Calculations on lead substituting for gallium in GaIn3P4 in P-43m (1 out of 4) with r2SCAN yield an energy of substitution of 1.83 eV.
Calculations on PbTi4P6O24 in R-3 with HSEsol yield a calculated max. energy gap near EF of 4.531 eV and a calculated HOMO-LUMO energy gap ΔEHL of 4.531 eV.
With r2SCAN, we obtain for the (11-20) surface of LaYO3 in P-3m1 (3.8 Å film) a ⟨dNN⟩ of 2.183 Å, a distance between the top and bottom atomic planes of the slab of 2.128 Å and a min. internuclear distance of 2.121 Å.
Calculations on the neutral cadmium vacancy (site 1 of 2) in Zn2CdS3 in R3 (vs. pure elements, 24 atoms/cell) with SevenNet-l3i5+D3(BJ) (machine-learned potential) yield a ΔEf of 3.57 eV.
Calculations on SnAuCu in I4/mmm with PBEsol yield a mean atomic volume of 17.8 Å³/atom.
Calculations on Cd5SeTe4 in R3m with bond-order (force field) (remark: without LO-TO splitting) yield a highest phonon wavenumber at q = 0 (without LO–TO splitting) of 208 1/cm.
With PBE, we obtain for the (010) facet of WSiGe in Pmmn (12.1 Å thick layer) a surface formation energy of 1.88 J m⁻².
With PBEsol, we obtain for the (001) surface of CoNiAl2 in P21 (18.3 Å film) a surface formation energy of 2.73 J m⁻².
Calculations on the (010) surface of FeCoB2 in Amm2 (8.6 Å film) with MACE-MPA-0 (machine-learned potential) yield a surface formation energy of 2.64 J m⁻².
With PBEsol, we obtain for the (11-20) facet of GaInP2 in P3m1 (8.1 Å thick layer) a calculated band-gap energy of 1.61 eV. Measurements on bulk GaInP2 (phase not stated) find a band gap of 1.86 eV (lattice-matched to GaAs; varies with ordering).
Calculations on the (100) facet of Ga3Ir in P42/mnm (16.2 Å thick layer) with PBEsol yield a ⟨dNN⟩ of 2.439 Å, a distance between the top and bottom atomic planes of the slab of 15.23 Å and a min. internuclear distance of 2.369 Å.
Calculations on neutral tin on the hafnium site (site 3 of 3) in Hf3SnO8 in P3m1 (vs. pure elements, 36 atoms/cell) with PBE (remark: doubtful: it includes the strain energy of another functional's geometry) yield a ΔEf of 7.14 eV.
With vdW-DF-cx, we obtain for the (100) facet of Pb5SeTe4 in C2/m (19.8 Å thick layer) a calculated band-gap energy of 0.78 eV.
Calculations on the (11-20) facet of AlGaAsSb in P3m1 (6.3 Å thick layer) with PBE yield an ionization potential of 5.06 eV.
Calculations on Hf2LaKO6 in I-42m with PBEsol (remark: without LO-TO splitting) yield a highest phonon wavenumber at q = 0 (without LO–TO splitting) of 798 1/cm.
With PBE, we obtain for Cd4P6ICl in C2 a ΔEf of -0.32 eV/atom.
Calculations on the neutral iodine vacancy in HgLi2I4 in P-42m (vs. pure elements, 28 atoms/cell) with PET-OMat-S (machine-learned potential) yield a ΔEf of 1.74 eV.
Calculations on a two-dimensional crystal of NbCrSe4 in Pmn21 (1-layer) with HSE06 yield a largest on-site spin moment of 3.056 μB.
With PBEsol, we obtain for Cu2SSe in P3m1 a near-Fermi-level density of states (DOS, window half-width ≈ 0.4 eV) of 0.324 states/eV per atom.
Calculations on the (001) facet of B27-titanium monoboride (9.1 Å thick layer) with SevenNet-l3i5 (machine-learned potential) yield a surface formation energy of 2.90 J m⁻².
Calculations on SiGe5N8 in R-3m with PBE yield a calculated band-gap energy of 2.13 eV.
With SevenNet-0 (machine-learned potential), we obtain for the (001) facet of E-phase NiTiSi (10.5 Å thick layer) a surface formation energy of 2.04 J m⁻².
Calculations on BTaO4 in I41/amd with PBEsol yield a calculated direct band gap of 3.592 eV.
Calculations on NbTaLiNaO6 in R3 with LDA yield an effective mass of electrons of 1.01 mₑ.
Calculations on I substituting for S in Sn2PtSSe5 in P3m1 (1 in 4) with rev-vdW-DF2 yield an energy of substitution of 0.17 eV.
Calculations on Si3CGe2 in Imm2 with PBEsol yield a mean atomic volume of 17.0 Å³/atom.
Calculations on the (111) facet of fluorite cadmium fluoride in Fm-3m (15.8 Å thick layer) with RPBE yield an electron affinity of 4.91 eV. In experiments on CdF2 (fluorite, Fm-3m), the electron affinity is 4 eV (single crystal, photoemission yield).
With PBEsol, we obtain for the (11-20) surface of NbVC in P3m1 (7.5 Å film) a near-Fermi-level density of states (DOS, window half-width ≈ 0.2 eV) of 0.767 states/eV per atom.
Calculations on CoFe in P4/mmm (under -3.6% of biaxial strain in the (001) plane) with PBEsol yield an a-axis length of 2.698 Å and a c-axis lattice parameter of 2.940 Å.
With PBE, we obtain for the (100) facet of costibite (cobalt antimony sulfide) (8.9 Å thick layer) a near-Fermi-level density of states (DOS, window half-width ≈ 0.2 eV) of 0.669 states/eV per atom.
Calculations on iron substituting for cobalt (next to 6 Co) in Co7Mo3Ti3 in R3m (14.3% Fe substitution) with r2SCAN yield a near-Fermi-level density of states (DOS, window half-width ≈ 0.4 eV) of 1.019 states/eV per atom, a spin polarisation near the Fermi level of -15.80 %, a total spin magnetic moment of the cell of 9.997 μB and a largest on-site spin moment of 2.724 μB.
With HSE06, we obtain for Sc2Ge2SeS4 in P3m1 a calculated band-gap energy of 1.41 eV.